Task: estimate the r2SCAN+rVV10 result for Li2ThTe3 [C2/m].
Answer: density 5.30 g/cm³, energy above competing phases 58 meV/atom and cohesive energy 4.09 eV/atom

Task: estimate the r²SCAN result for BaPd3 [R-3m].
Answer: density 9.30 g/cm³, energy above competing phases -1 meV/atom, cohesive energy 4.10 eV/atom and states at Fermi level 0.78 per eV per atom